According to r2SCAN, orthorhombic Sr2Ga3 [Fdd2, #43] has a hyperbolic bandwidth of 0.00 eV and a mean ε2 over 800–2500 nm (interband only, no Drude term) of 35. At the r2SCAN level, cubic YbNi4Au [F-43m, #216] shows a mean Bader effective charge QB of Yb of 1.50 e, a mean Bader effective charge QB of Ni of -0.21 e and a mean Bader effective charge QB of Au of -0.68 e. At the r2SCAN level, La3Al4Si6 [P-3m1] shows a silicon 3p occupation number per atom of 3.0 and a Si 3p-band center vs. EF (occupied states) of -3.34 eV. According to r2SCAN, tetragonal La4Y3Mg [P4/mmm, #123] has a total magnetic moment per atom of 0.16 μ_B/atom.